Computed values

K2La(NO3)5·2H2O (space group Fdd2) | r2SCAN shifted to the HSE06 gap | refractive index at 589 nm (along a) 1.66 | refractive index at 589 nm (along b) 1.56 | refractive index at 589 nm (along c) 1.60; vs observed: refractive index = 1.5475 (single crystal, at 1050 nm, greatest principal value), refractive index = 1.5702 (single crystal, at 400.5 nm, middle principal value)
Rb2LiNbS4 (space group P-1) | r2SCAN+rVV10 shifted to the HSE06 gap | refractive index at 589 nm (at 24° from a) 2.22 | refractive index at 589 nm (nearly perpendicular to the ab plane) 2.25 | refractive index at 589 nm (at 16° from b) 2.27
La2Zr2O5S2 (space group I4/mmm) | r2SCAN shifted to the HSE06 gap | refractive index at 589 nm (across c) 2.28 | refractive index at 589 nm (along c) 2.26
C12H13N3O2S (space group P-1) | r2SCAN+rVV10 shifted to the HSE06 gap | refractive index at 589 nm (at 36° from b) 1.65 | refractive index at 589 nm (at 18° from c) 1.85 | refractive index at 589 nm (at 52° from a) 2.04
I7 Te1 Y3 (space group P3m1) | r2SCAN+rVV10 shifted to the HSE06 gap | refractive index at 589 nm (across c) 2.35 | refractive index at 589 nm (along c) 2.27
O12 Pu3 Rb2 Zr1 (space group Cm) | r2SCAN shifted to the HSE06 gap | refractive index at 589 nm (at 7° from a) 2.35 | refractive index at 589 nm (nearly perpendicular to the ab plane) 2.60 | refractive index at 589 nm (along b) 2.74
Ag1 Ga1 Mg1 Se3 (space group Cm) | r2SCAN+rVV10 shifted to the HSE06 gap | refractive index at 589 nm (along b) 2.38 | refractive index at 589 nm (at 48° from a) 2.72 | refractive index at 589 nm (at 23° from c) 2.82
Ac6 Mo1 O12 (space group R-3) | r2SCAN shifted to the HSE06 gap | refractive index at 589 nm (across c) 2.16 | refractive index at 589 nm (along c) 2.10